First-principles data

With PET-OMat-S (machine-learned potential), we obtain for trigonal FeNi5 (space group P-3m1, trigonal) (under an applied pressure of 2 GPa) a volume of 10.8 Å³ per atom.

Calculations on TiMo (space group Cmmm) with LDA (remark: doubtful: it includes the strain energy of another functional's geometry) yield an energy relative to the Pmm2 structure of -7.09 meV/atom.